First-principles data

formula; system; method; remark; lattice thermal conductivity at 300 K (1e17 defects/cm³) [W/(m K)]; lattice thermal conductivity at 300 K (1e18 defects/cm³) [W/(m K)]; lattice thermal conductivity at 300 K (1e19 defects/cm³) [W/(m K)]; lattice thermal conductivity at 300 K (1e20 defects/cm³) [W/(m K)]; lattice thermal conductivity at 300 K (1e21 defects/cm³) [W/(m K)]
3C-SiC; substitutional Ni impurity at the Si site (Ni(Si)), charge state -1, 3 unpaired electrons, free-carrier scattering neglected; PBEsol (partly with r²SCAN force constants) + T-matrix and Boltzmann transport; "the same calculation in r2SCAN missed its lab check on dopants that give free carriers; the defect's scattering is probably a little low; leaves out scattering by the defect's spin or reorientation; may not be converged in the phonon mesh; from a small supercell, whose images affect the defect strongly"; 481; 467; 392; 233; 109